Calculated properties

Q: What does r2SCAN meta-GGA give for an O atom (bonded to 3 In and 1 Zn; 2.37 Å from the defect) at interstitial H (charge -1; as H on metal; nearest metals Zn at 1.7 Å, In at 2.2 Å, In at 2.2 Å, Ga at 2.9 Å and In at 3.3 Å) in low-density amorphous InGaZnO$_{4}$ (4.75 g/cm³) (remark: not checked against measurements; a learned potential made the glass; usually not the lowest form at this charge; includes a lasting rearrangement of the glass; without the cell's charged background, about 0.2 eV higher per unit of positive charge; with the core hole its sign may differ)?
A: The initial-state chemical shift of the O 1s binding energy from its mean in the defect-free film is 0.02 eV and the O 1s binding energy shift in the initial-state approximation, relative to the same atom without the defect is -0.32 eV.